DFT results

| Crystal | Space group | System | Method | Remark | Result |
|---|---|---|---|---|---|
| WAlO4 | Cmmm | - | rev-vdW-DF2 | doubtful: the average over energy may be far from the value at the Fermi level itself, and can even change the other way | D(E) averaged from about 0.4 eV below to about 0.4 eV above EF 0.192 states/eV per atom |
| SrNi2Si2N | I4/mmm | - | OFR2 | - | D(E) averaged from about 0.4 eV below to about 0.4 eV above EF 0.356 states/eV per atom |
| Hf6N5 | C2/m | - | r²SCAN | - | D(E) averaged from about 0.4 eV below to about 0.4 eV above EF 0.332 states/eV per atom |
| La5Sn3Br | P63/mcm | - | PBEsol | - | D(E) averaged from about 0.4 eV below to about 0.4 eV above EF 0.865 states/eV per atom |
| Ti3Bi | I4/mcm | - | r²SCAN | - | D(E) averaged from about 0.4 eV below to about 0.4 eV above EF 0.997 states/eV per atom |
| Ag3Al4 | R3 | - | mBEEF | - | D(E) averaged from about 0.4 eV below to about 0.4 eV above EF 0.315 states/eV per atom |
| Ga3AlN2As2 | Pm | neutral Li interstitial (Li_i), 32 atoms per supercell | r²SCAN | - | D(E) averaged from about 0.4 eV below to about 0.4 eV above EF 0.098 states/eV per atom |
| TaRuNi4 | F-43m | Rh substituting for Ru, 1 in 4 | r²SCAN | - | D(E) averaged from about 0.4 eV below to about 0.4 eV above EF 1.017 states/eV per atom; spin polarization near the Fermi level -22.87 %; net magnetic moment of the simulation cell (spin only) 6.595 μ_B; highest spin magnetic moment among all atomic sites 0.590 μ_B |